Task: estimate the r2SCAN+rVV10 result for a-La2O3-HfO2-Bi2O3 (39.1 mol% La2O3 and 17.2 mol% Bi2O3, balance HfO2) (remark: a learned potential made the glass).
Answer: dens. 7.529 g cm⁻³, modulus of elasticity 75.4 GPa, cation coordination number (mean) 6.11, average bond length 2.336 Å and ΔEf -3.22 eV atom⁻¹

Q: What does r2SCAN+rVV10 give for a-SiO2-La2O3-B2O3 (20.4 mol% La2O3 and 11.2 mol% B2O3, balance SiO2) (remark: a learned potential made the glass)?
A: The dens. is 3.747 g cm⁻³, the modulus of elasticity is 61.7 GPa, the cation coordination number (mean) is 4.87, the average bond length is 2.017 Å and the ΔEf is -3.17 eV atom⁻¹.

Q: What does r2SCAN with HSE06's shift give for amorphous C40B30N30 at 3.336 g/cm³ (remark: a learned potential made the glass; this method failed a lab check: refractive index)?
A: The n (λ = 633 nm) is 2.435.

Task: estimate the r2SCAN+rVV10 result for a-SiO2-ZnO (36 mol% ZnO, balance SiO2) (remark: a learned potential made the glass).
Answer: dens. 3.067 g cm⁻³, modulus of elasticity 62.2 GPa, cation coordination number (mean) 3.98, average bond length 1.747 Å and ΔEf -2.57 eV atom⁻¹